Calculated properties

Crystal  Case  Theory  Remark  Average cation Bader charge in cation layer 7 from the surface (averaged over both surfaces) [e]  Average cation Bader charge in cation layer 8 from the surface (averaged over both surfaces) [e]
vacuum-separated HfO2 (011) slab containing 16 cation layers and constructed from the monoclinic structure (space group P21/c)  unpassivated  r²SCAN+rVV10  not checked against measurements  2.65  2.65